{"compound": "a-Si₀.₄As₀.₂P₀.₀₉Te₀.₃₁", "method": "r2SCAN+rVV10", "remark": "a learned potential made the glass", "density [g/cm³]": 4.008, "Young's modulus [GPa]": 32.1, "mean coordination": 3.09, "mean bond length [Å]": 2.439, "formation energy [eV/atom]": 0.0521}
{"compound": "amorphous Hf72Si28 oxynitride with 10% N", "method": "r2SCAN+rVV10", "remark": "a learned potential made the glass", "density [g/cm³]": 7.480, "Young's modulus [GPa]": 127, "mean coordination of the cations": 5.57, "mean bond length [Å]": 2.017, "formation energy [eV/atom]": -3.27}
{"compound": "a-Si₀.₆₈B₀.₃₂O₁.₈₄", "method": "r2SCAN+rVV10", "remark": "a learned potential made the glass", "density [g/cm³]": 2.133, "Young's modulus [GPa]": 51.3, "mean coordination of the cations": 3.67, "mean bond length [Å]": 1.554, "formation energy [eV/atom]": -2.84}
{"compound": "a-Ta₀.₉₄Si₀.₀₆O₂.₄₇", "method": "r2SCAN+rVV10", "remark": "a learned potential made the glass", "density [g/cm³]": 7.100, "Young's modulus [GPa]": 87.6, "mean coordination of the cations": 5.48, "mean bond length [Å]": 1.936, "formation energy [eV/atom]": -3.01}
{"compound": "a-As₀.₁₅Se₀.₈₅", "method": "a learned potential", "density [g/cm³]": 4.136, "number density [atoms/nm³]": 31.79, "mean coordination": 2.152}
{"compound": "amorphous Ni₀.₆₃Fe₀.₂₇Al₀.₁ alloy", "method": "DFT (r2SCAN)", "remark": "a learned potential made the glass", "density [g/cm³]": 7.968, "mean coordination": 12.3, "mean bond length [Å]": 2.520, "formation energy [eV/atom]": -0.0575}
{"compound": "amorphous Sn41Zn36Mg23 oxide", "method": "r2SCAN+rVV10", "remark": "a learned potential made the glass", "density [g/cm³]": 5.748, "Young's modulus [GPa]": 124, "mean coordination of the cations": 5.15, "mean bond length [Å]": 2.040, "formation energy [eV/atom]": -1.94}
{"compound": "a-SiSrOxNy (Si:Sr = 63:37, O:N = 55:45)", "method": "r2SCAN+rVV10", "remark": "a learned potential made the glass", "density [g/cm³]": 3.562, "Young's modulus [GPa]": 101, "mean coordination of the cations": 5.03, "mean bond length [Å]": 2.174, "formation energy [eV/atom]": -2.27}
{"compound": "a-In₀.₈₁Ga₀.₁₉Ox", "method": "r2SCAN+rVV10", "remark": "a learned potential made the glass", "density [g/cm³]": 6.665, "Young's modulus [GPa]": 109, "mean coordination of the cations": 5.47, "mean bond length [Å]": 2.121, "formation energy [eV/atom]": -1.83}
{"compound": "a-Al₀.₄₁Ba₀.₃Hf₀.₂₉O₁.₄₉₅", "method": "r2SCAN+rVV10", "remark": "a learned potential made the glass", "density [g/cm³]": 5.605, "Young's modulus [GPa]": 79.7, "mean coordination of the cations": 5.60, "mean bond length [Å]": 2.285, "formation energy [eV/atom]": -3.40}
{"compound": "a-AlBOxNy (Al:B = 54:46, O:N = 89:11)", "method": "r2SCAN+rVV10", "remark": "a learned potential made the glass", "density [g/cm³]": 2.651, "Young's modulus [GPa]": 106, "mean coordination of the cations": 3.88, "mean bond length [Å]": 1.665, "formation energy [eV/atom]": -2.68}
{"compound": "amorphous Fe58B21Co16Zr5", "method": "DFT (r2SCAN)", "remark": "a learned potential made the glass", "density [g/cm³]": 7.449, "mean coordination": 12.1, "mean bond length [Å]": 2.488, "formation energy [eV/atom]": -0.0190}
{"compound": "a-As₀.₂₃Te₀.₀₇Se₀.₇", "method": "r2SCAN+rVV10", "remark": "a learned potential made the glass", "density [g/cm³]": 4.498, "Young's modulus [GPa]": 15.3, "mean coordination": 2.26, "mean bond length [Å]": 2.438, "formation energy [eV/atom]": 0.0232}
{"compound": "a-Ag₀.₀₅Se₀.₉₅", "method": "r2SCAN+rVV10", "remark": "a learned potential made the glass", "density [g/cm³]": 4.539, "Young's modulus [GPa]": 15.3, "mean coordination": 2.24, "mean bond length [Å]": 2.418, "formation energy [eV/atom]": 0.0925}
{"compound": "amorphous Fe₀.₇₁B₀.₁₉P₀.₁ alloy", "method": "DFT (r2SCAN)", "remark": "a learned potential made the glass", "density [g/cm³]": 7.026, "mean coordination": 11.8, "mean bond length [Å]": 2.460, "formation energy [eV/atom]": -0.0672}
{"compound": "a-Sb₀.₁₂Se₀.₅₇S₀.₃₁", "method": "r2SCAN+rVV10", "remark": "a learned potential made the glass", "density [g/cm³]": 3.967, "Young's modulus [GPa]": 14.0, "mean bond length [Å]": 2.381, "formation energy [eV/atom]": 0.0384}
{"compound": "amorphous In43Zn26W20Sn11 oxide", "method": "r2SCAN+rVV10", "remark": "a learned potential made the glass", "density [g/cm³]": 6.753, "Young's modulus [GPa]": 93.2, "mean coordination of the cations": 5.32, "mean bond length [Å]": 2.054, "formation energy [eV/atom]": -1.87}
{"compound": "a-Al₀.₆₂Si₀.₂₁Ti₀.₁₇O₁.₆₉", "method": "r2SCAN+rVV10", "remark": "a learned potential made the glass", "density [g/cm³]": 3.132, "Young's modulus [GPa]": 128, "mean coordination of the cations": 4.59, "mean bond length [Å]": 1.801, "formation energy [eV/atom]": -3.15}
{"compound": "amorphous Co₀.₆₉Fe₀.₁₅P₀.₁₆ alloy", "method": "DFT (r2SCAN)", "remark": "a learned potential made the glass", "density [g/cm³]": 8.076, "mean coordination": 12.2, "mean bond length [Å]": 2.506, "formation energy [eV/atom]": -0.0754}
{"compound": "a-SiMgOxNy (Si:Mg = 87:13, O:N = 42:58)", "method": "r2SCAN+rVV10", "remark": "a learned potential made the glass", "density [g/cm³]": 2.804, "Young's modulus [GPa]": 171, "mean coordination of the cations": 4.09, "mean bond length [Å]": 1.763, "formation energy [eV/atom]": -1.79}
{"compound": "a-Si₀.₆₂B₀.₂₇Li₀.₁₁O₁.₇", "method": "r2SCAN+rVV10", "remark": "a learned potential made the glass", "density [g/cm³]": 2.215, "Young's modulus [GPa]": 55.7, "mean coordination of the cations": 3.71, "mean bond length [Å]": 1.605, "formation energy [eV/atom]": -2.82}
{"compound": "a-Hf₀.₄₆Al₀.₂₄La₀.₂₄Ti₀.₀₆O₁.₇₆", "method": "r2SCAN+rVV10", "remark": "a learned potential made the glass", "density [g/cm³]": 7.101, "Young's modulus [GPa]": 129, "mean coordination of the cations": 6.11, "mean bond length [Å]": 2.161, "formation energy [eV/atom]": -3.62}
{"compound": "amorphous Fe₀.₅₄Co₀.₂₈Si₀.₀₆B₀.₁₂ alloy", "method": "DFT (r2SCAN)", "remark": "a learned potential made the glass", "density [g/cm³]": 7.576, "mean coordination": 12.3, "mean bond length [Å]": 2.503, "formation energy [eV/atom]": -0.000490}
{"compound": "a-HfAlOxNy (Hf:Al = 77:23, O:N = 57:43)", "method": "r2SCAN+rVV10", "remark": "a learned potential made the glass", "density [g/cm³]": 8.873, "Young's modulus [GPa]": 166, "mean coordination of the cations": 5.65, "mean bond length [Å]": 2.088, "formation energy [eV/atom]": -2.73}
{"compound": "a-Al₀.₅Si₀.₄₁La₀.₀₉O₁.₇₀₅", "method": "a learned potential", "density [g/cm³]": 2.937, "number density [atoms/nm³]": 73.87, "mean coordination of the cations": 4.412}
{"compound": "amorphous Ti60Si25Zr15 oxide", "method": "r2SCAN+rVV10", "remark": "a learned potential made the glass", "density [g/cm³]": 3.588, "Young's modulus [GPa]": 92.3, "mean coordination of the cations": 5.15, "mean bond length [Å]": 1.898, "formation energy [eV/atom]": -3.24}
{"compound": "amorphous Hf80Al20 oxynitride with 48% N", "method": "r2SCAN+rVV10", "remark": "a learned potential made the glass", "density [g/cm³]": 9.010, "Young's modulus [GPa]": 160, "mean coordination of the cations": 5.58, "mean bond length [Å]": 2.096, "formation energy [eV/atom]": -2.63}
{"compound": "amorphous Fe67Nb20B13", "method": "DFT (r2SCAN)", "remark": "a learned potential made the glass", "density [g/cm³]": 7.790, "mean coordination": 12.3, "mean bond length [Å]": 2.596, "formation energy [eV/atom]": 0.0657}
{"compound": "amorphous Zr80N20", "method": "DFT (r2SCAN)", "remark": "a learned potential made the glass", "density [g/cm³]": 6.435, "formation energy [eV/atom]": -0.607}
{"compound": "amorphous Hf76Nb24 oxide", "method": "r2SCAN+rVV10", "remark": "a learned potential made the glass", "density [g/cm³]": 8.103, "Young's modulus [GPa]": 131, "mean coordination of the cations": 6.29, "mean bond length [Å]": 2.076, "formation energy [eV/atom]": -3.49}
{"compound": "a-As₀.₃₁Te₀.₁₇Se₀.₅₂", "method": "r2SCAN+rVV10", "remark": "a learned potential made the glass", "density [g/cm³]": 4.689, "Young's modulus [GPa]": 15.7, "mean coordination": 2.34, "mean bond length [Å]": 2.485, "formation energy [eV/atom]": 0.00594}
{"compound": "amorphous Ge28S72", "method": "r2SCAN+rVV10", "remark": "a learned potential made the glass", "density [g/cm³]": 2.521, "Young's modulus [GPa]": 11.4, "mean coordination": 2.56, "mean bond length [Å]": 2.213, "formation energy [eV/atom]": -0.233}